[PBEsol ΔSCF on r2SCAN+rVV10 geometries] hydroxylated wurtzite ZnO(0001), with 5.6 bridging OH per nm², surface Zn atom (bonded to 4 O; 1.3 Å below the adsorbate-free surface's top heavy atom) beside the adsorbed product of the step OH* + HCOOH → O2CH* + H2O, coverage 0.92 per nm² (remark: the slab has an unscreened polarization field; the slab's own field lowers the top's lines by roughly 0.2 eV against the substrate's; its calibration, in a metal, may not carry over; the product may have lower forms): Zn 2p3/2 core-level binding energy (CLBE, from the surface's pre-adsorption vacuum level, aligned to one measured peak) = 1024.69 eV